First-principles data

gas-phase dissociation CHF2CH2 → CH2=CF2 + H, parent molecule: 2,2-difluoroethyl radical | PBE0-D3(BJ)//ωB97X-D3(BJ) (remark: not checked against measurements) | bond dissociation energy at 0 K: 1.54 eV
reaction AlH(SH)(g) → AlH(g) + SH(g) | CCSD(T)//ωB97X-D3(BJ) (remark: not checked against measurements) | bond dissociation energy at 0 K: 2.59 eV
dissociation of Si(O)H2 into Si(O)H and H in the gas phase | PBE0-D3(BJ)//ωB97X-D3(BJ) (remark: not checked against measurements) | bond dissociation energy at 0 K: 3.33 eV
gas-phase dissociation Ir(C5Me5)(cod) → Ir(cod) + C5Me5, cod: 1,5-cyclooctadiene | r2SCAN-D4//ωB97X-D3(BJ) (remark: not checked against measurements) | bond dissociation energy at 0 K: 4.79 eV
gas-phase dissociation tBu-amd → (CH3)2CNC(CH3)NC(CH3)3 + CH3, parent molecule: the neutral radical of the N,N'-di-tert-butylacetamidinato ligand | B2GP-PLYP-D3(BJ)//ωB97X-D3(BJ) (remark: not checked against measurements) | bond dissociation energy at 0 K: 0.51 eV
gas-phase dissociation HCOOMe → CH3OCO + H, parent molecule: methyl formate | r2SCAN-D4//ωB97X-D3(BJ) (remark: not checked against measurements) | bond dissociation energy at 0 K: 4.04 eV
gas-phase dissociation nBuOH → CH3CH2CH2CHOH + H, parent molecule: 1-butanol | PBE0-D3(BJ)//ωB97X-D3(BJ) (remark: not checked against measurements) | bond dissociation energy at 0 K: 3.82 eV
gas-phase dissociation Ir(C5Me5)(CO)2 → Ir(C5Me5)(CO) + CO | ωB97M-V//ωB97X-D3(BJ) (remark: not checked against measurements; a ground state's spin is unsure) | bond dissociation energy at 0 K: 2.76 eV